{"formula": "Cs5AlH8", "sg": "I-4, tetragonal", "xc": "r2SCAN+rVV10", "electron effective mass [m_e]": 1.70}
{"formula": "strontium bromide (SrBr2)", "sg": "Pnma, orthorhombic", "xc": "r2SCAN+rVV10", "electron effective mass [m_e]": 0.34}
{"formula": "NaCa2SbCl8", "sg": "P2/m, monoclinic", "xc": "r2SCAN+rVV10", "electron effective mass [m_e]": 1.00}
{"formula": "Li3BrCl2", "sg": "Fdd2", "xc": "r2SCAN", "electron effective mass [m_e]": 0.49}